InTi2N MAX phase, structure optimized with r2SCAN by r2SCAN with spin–orbit coupling + Boltzmann transport with a constant mean free path (remark: not checked against measurements) → transverse orbital magnetoresistance ratio averaged over three axes for field times mean free path of 100 T nm 2.3 %, transverse orbital magnetoresistance ratio averaged over three axes for field times mean free path of 1000 T nm 54 %, longitudinal orbital magnetoresistance Δρ/ρ at Bℓ = 100 T nm, averaged over three axes 0.39 %, longitudinal orbital magnetoresistance Δρ/ρ at Bℓ = 1000 T nm, averaged over three axes 6.7 %
adsorbate-free Rh(111), surface Rh atom (bonded to 9 Rh, and to 2 Si of the adsorbate; 0.2 Å above the adsorbate-free surface's top heavy atom) beside reacted Si2H6 (split into H2Si2 (on Rh) and 4 × H (on Rh)), θ = 1.01 nm⁻² by r2SCAN ΔSCF on r2SCAN+rVV10 geometries (remark: its lab check passed, but had no case like this; other products may be lower) → BE(Rh 3d5/2) relative to the Fermi edge with single-line experimental calibration 307.31 eV, Rh 3d5/2 relative binding energy (substrate line set to zero) 0.09 eV, initial-state contribution to the substrate-referenced rhodium 3d5/2 binding-energy shift -0.26 eV, final-state (screening) contribution to the Rh 3d5/2 binding energy shift from the substrate line 0.35 eV
slab model of the tetragonal Hf0.5Zr0.5O2 (101) surface (P42/nmc, free-standing, 5 cation layers), indexed with a = 3.6 Å, b = 3.6 Å, c = 5.2 Å, alternating Hf/Zr layers, coverage of 6 H2O per 45 Å² surface cell on each side by one-shot HSE06 on r2SCAN+rVV10 orbitals and geometries (remark: not checked against measurements; some molecules are loosely bound and turn easily; sensitive to the arrangement of H; the k-mesh can miss a band edge) → E_vac − E_CBM(bulk) at the surface with the higher vacuum level 0.44 eV, electron affinity from the bulk CBM at the surface with the lower vacuum level 0.37 eV
beta-silicon nitride, V(N)-Si(N) pair, N sites: CN = 3 to Si, d_avg = 1.74 Å, and CN = 3 to Si, d_avg = 1.74 Å, M = 1 μB (q = -1), 0 μB (q = -2) by HISS (remark: one charge is never the lowest (negative U); such values missed their lab check) → lattice relaxation energy in charge state -1, starting from the relaxed structure of charge state -2 0.86 eV, Huang–Rhys factor S for relaxation in charge state -1 from the geometry of charge state -2 18, energy of the effective phonon mode at charge -1, 1D configuration coordinate for the -1/-2 transition 40 meV, lattice relaxation energy in charge state -2, starting from the relaxed structure of charge state -1 0.78 eV, Huang–Rhys factor S for relaxation in charge state -2 from the geometry of charge state -1 17, energy of the effective phonon mode at charge -2, 1D configuration coordinate for the -1/-2 transition 38 meV
aqueous-phase B–O bond-breaking reaction between HF and [B(OH)3-OH]⁻, extra explicit H2O: 3, etchant: 1 mol/L, mechanism: dissociative by LC-ωPBE-D3(BJ)/SMD//B3LYP-D4 (remark: this method missed its lab check; the change with temperature is unreliable) → decadic logarithm of the Eyring–Polanyi rate per bond in s⁻¹ at 80 °C with etchant at 1 mol dm⁻³ 8.6
a-InGaO (In:Ga = 1:5), O atom (bonded to 1 In and 2 Ga at 1.90 to 2.14 Å), quenched, defect-free, sample ID 1 by LAK on r2SCAN geometries (remark: such values missed their lab check; a learned potential made the glass) → NQCC C_Q for ¹⁷O 3.82 MHz
SiCl3I on Co/Si-terminated CoSi(100) by rev-vdW-DF2 (remark: this method missed its lab check on binding energies) → Gibbs free energy change on adsorption (harmonic) at 200 °C and 10 Pa 0.27 eV, Gibbs free energy change on adsorption (harmonic) at 300 °C and 10 Pa 0.52 eV, Gibbs free energy change on adsorption (harmonic) at 400 °C and 10 Pa 0.77 eV
Mg and Si co-doped wurtzite AlN (8.33% and 8.33% of cation sites, respectively), (0001) film, in-plane biaxial strain +2%, a single quasi-random Al40Mg4Si4N48 configuration by PBEsol (remark: not checked against measurements) → a lattice parameter 3.181 Å, c lattice parameter 4.926 Å